Task: estimate the MACE-MPA-0 (machine-learned potential) result for a Br atom occupying a S lattice site (site 4 of 4) in monoclinic Pb2 S2 Se1 Sn1 in Pm (1-in-8 replacement).
Answer: substitution energy -0.25 eV

Q: What does PBEsol give for rhombohedral ordered Ba0.8Ca0.2Te in R-3m?
A: The bulk modulus B0 is 34 GPa.

Task: estimate the r2SCAN+D3(BJ)+SOC result for In substituting for Sn in IrSn2 in Fm-3m (1 in 16).
Answer: average DOS within approximately ±0.4 eV of the Fermi level 0.397 states/eV per atom

Task: estimate the PBEsol result for neutral H at an interstitial site in hexagonal Bi1 P1 Ti2 in P63/mmc (supercell size: 32 atoms).
Answer: average DOS within approximately ±0.4 eV of the Fermi level 0.489 states/eV per atom

Task: estimate the optB88-vdW result for RhAg7 in Fm-3m.
Answer: average DOS within approximately ±0.4 eV of the Fermi level 0.460 states/eV per atom

Q: What does PBEsol give for ZrIrCuAl in F-43m?
A: The average DOS within approximately ±0.4 eV of the Fermi level is 0.609 states/eV per atom.

Q: What does r2SCAN give for FeAsSe in P21/c?
A: The average distance from Se to its 4 nearest neighbors is 2.450 Å.

Task: estimate the PBEsol result for trigonal K1 Nb2 O9 Rb2 Ta1 in P3m1 (remark: doubtful).
Answer: hole effective mass mh* harmonically averaged over directions 1.660 m_e

Q: What does r2SCAN give for orthorhombic Ge1 Rh5 Sc6 in Immm?
A: The a is 4.561 Å, the lattice constant b is 6.470 Å and the cell length c is 13.78 Å.

Q: What does PBEsol give for the (100) surface of RbAgInCl6 in C2 (3.5 Å film)?
A: The surface energy σ is 0.13 J/m2.

Q: What does rev-vdW-DF2 give for the (100) surface of Pd6ZnSi in I4/mmm (8.1 Å film)?
A: The average DOS within approximately ±0.2 eV of the Fermi level is 0.575 states/eV per atom.

Task: estimate the PBEsol result for a neutral Fe-on-Co antisite (next to 1 Co, 4 Fe and 7 Ni) in monoclinic Co4 Fe3 Ni5 in P2/m (supercell size: 24 atoms).
Answer: average DOS within approximately ±0.4 eV of the Fermi level 0.892 states/eV per atom, spin polarisation of the electronic states near the Fermi level -39.38 %, net spin magnetic moment per cell 35.61 Bohr magnetons and maximum atom-resolved spin moment 2.692 Bohr magnetons

Q: What does PBEsol give for a W atom occupying a Ta lattice site (next to 6 Nb and 2 Ta) in orthorhombic ordered Ta0.1875Nb0.8125 in Amm2 (1-in-6 replacement)?
A: The average DOS within approximately ±0.4 eV of the Fermi level is 1.349 states/eV per atom.

Task: estimate the r2SCAN result for a monoclinic Be2 Te3 Zn1(010) slab in Cc (18.3-Å-thick slab).
Answer: E_vac − E_VBM 5.42 eV

Q: What does PBEsol give for a neutral O interstitial in SrAu4Sb in F-43m (24-atom cell, from the pure elements)?
A: The energy of formation is -1.13 eV.

Q: What does SOGGA give for a trigonal Al1 Cu6 Y2(11-20) slab in P-3m1 (10.7-Å-thick slab)?
A: The average DOS within approximately ±0.2 eV of the Fermi level is 0.615 states/eV per atom.

Q: What does HSE06 give for an orthorhombic Au1 Ga1 Se2(010) slab in Pna21 (8.5-Å-thick slab)?
A: The E_vac − E_VBM is 6.10 eV.

Task: estimate the r2SCAN+rVV10 result for monoclinic Al8 Lu1 Mn4 in C2/m.
Answer: average DOS within approximately ±0.4 eV of the Fermi level 0.559 states/eV per atom

Task: estimate the LDA result for a (10-10) film of MgZrAl (about 14 Å thick (on the ordered crystal's own axes)) (remark: doubtful: the average over energy may be far from the value at the Fermi level itself, and can even change the other way).
Answer: average DOS within approximately ±0.2 eV of the Fermi level 0.806 states/eV per atom

Q: What does PBEsol give for an Y atom occupying a Ca lattice site in orthorhombic Au1 Ca1 Sr2 in Cmcm (1-in-6 replacement)?
A: The average DOS within approximately ±0.4 eV of the Fermi level is 1.052 states/eV per atom.

Task: estimate the HISS result for cubic C1 Sb2 Ti6 in Fm-3m.
Answer: average DOS within approximately ±0.2 eV of the Fermi level 0.687 states/eV per atom

Q: What does optB88-vdW give for cubic Br6 Cs2 W1 in Fm-3m?
A: The average DOS within approximately ±0.2 eV of the Fermi level is 1.361 states/eV per atom.

Task: estimate the PBEsol result for a tetragonal Mo4 Rh1 V5(110) slab in P4/mmm (8.6-Å-thick slab).
Answer: average DOS within approximately ±0.2 eV of the Fermi level 0.994 states/eV per atom

Q: What does r2SCAN+rVV10 give for a Sb atom occupying a Te lattice site (site 3 of 4) in trigonal Mo1 Nb2 Se2 Te4 in P3m1 (1-in-16 replacement)?
A: The a is 3.512 Å, the cell length c is 21.47 Å, the avg. dopant–NN distance (3 neighbors) is 2.857 Å and the relative change in volume per atom is -0.838 %.